Calculated properties

* Cd3Mg3S4Se2 [P3m1], +3% biaxial strain in the (0001) plane, other dimensions held: PBEsol hole conductivity effective mass (directional harmonic mean) 0.462 m0, strain energy 15.88 meV atom⁻¹, average in-plane stress (σ_xx + σ_yy)/2 (tensile > 0) 3.383 GPa
* AgCNSe [Pnnm], on the lattice of AgCNS: r2SCAN hole conductivity effective mass (directional harmonic mean) 0.700 m0, median optical transition energy 6.154 eV
* GaAlSc5N7 [R3m]: r2SCAN hole conductivity effective mass (directional harmonic mean) 0.537 m0
* C2H6Br5SeTa [Cmc2_1]: MS1 hole conductivity effective mass (directional harmonic mean) 2.239 m0
* CaS2 [Pna21]: mBJ (remark: doubtful) hole conductivity effective mass (directional harmonic mean) 0.909 m0
* Y2ScTiO6 [R-3]: r2SCAN (remark: doubtful) hole conductivity effective mass (directional harmonic mean) 4.281 m0
* wurtzite CdS [P63mc], -0.5% uniaxial strain along [1-100]: mBEEF hole conductivity effective mass (directional harmonic mean) 0.477 m0, strain energy 0.115 meV atom⁻¹, stress along the uniaxial loading direction (positive for tension) -0.234 GPa [experimental value: unstrained CdS (wurtzite, P63mc): hole mass 0.8 m_e]
* AlY3O6 [R3], at 3 GPa: PBEsol (remark: doubtful) hole conductivity effective mass (directional harmonic mean) 2.096 m0
* Al4B3As7 [R3m]: r2SCAN hole conductivity effective mass (directional harmonic mean) 0.227 m0
* rhombohedral chromium(III) chloride [R-3]: rev-vdW-DF2 (remark: doubtful) hole conductivity effective mass (directional harmonic mean) 2.844 m0
* Mo2CsScO8 [P-3m1]: HSE06 (remark: doubtful) hole conductivity effective mass (directional harmonic mean) 3.388 m0
* KHCl2 [R-3m]: PBEsol (remark: doubtful) hole conductivity effective mass (directional harmonic mean) 1.980 m0
* CaK2Se2 [P-3m1], +1.6% biaxial strain in the (10-10) plane, other dimensions held: HSE06 (remark: doubtful) hole conductivity effective mass (directional harmonic mean) 2.218 m0
* C7H6N2 [P2_1], at 1 GPa: SCAN+rVV10 (remark: doubtful) hole conductivity effective mass (directional harmonic mean) 5.170 m0
* PbInIO6 [P312]: r2SCAN+rVV10 hole conductivity effective mass (directional harmonic mean) 0.650 m0
* AuLi3Cl4 [R3m]: WC (remark: doubtful) hole conductivity effective mass (directional harmonic mean) 3.415 m0
* C8H4N2S2 [P21/c], at 6 GPa: r2SCAN+D4 hole conductivity effective mass (directional harmonic mean) 1.620 m0
* ordered Mo0.5W0.5S1.75Te0.25 [P3m1], +0.8% uniaxial strain along [11-20]: rev-vdW-DF2 hole conductivity effective mass (directional harmonic mean) 1.173 m0, strain energy 0.733 meV atom⁻¹, stress along the uniaxial loading direction (positive for tension) 1.587 GPa
* C4H5BrClN3 [P-1], at 1.5 GPa: HSE06+D3(BJ) (remark: doubtful) hole conductivity effective mass (directional harmonic mean) 1.365 m0
* Sc6InBAl4N12 [Cm]: r2SCAN hole conductivity effective mass (directional harmonic mean) 0.683 m0
* C14H12O8S4 [P-1], at 1.5 GPa: r2SCAN+D3(BJ) hole conductivity effective mass (directional harmonic mean) 1.791 m0
* ordered Sn1.5GeSi0.5N4 [R3m], +0.5% uniaxial strain along [1-100]: r2SCAN hole conductivity effective mass (directional harmonic mean) 0.661 m0, strain energy 0.284 meV atom⁻¹, stress along the uniaxial loading direction (positive for tension) 1.885 GPa
* yttrium chromite [Pnma], -0.8% uniaxial strain along [100]: r2SCAN+rVV10 (remark: not the ground state) hole conductivity effective mass (directional harmonic mean) 2.588 m0, maximum site-projected spin moment 2.821 μB [experimental value: unstrained YCrO3 (Pnma): ordered moment 2.96 μB (for Cr, 4.2 K)]
* RbIBr6 [R-3m]: LAK (remark: doubtful: it relaxed to a cell whose proportions differ from the given one's by over 8%) hole conductivity effective mass (directional harmonic mean) 0.193 m0, median optical transition energy 1.728 eV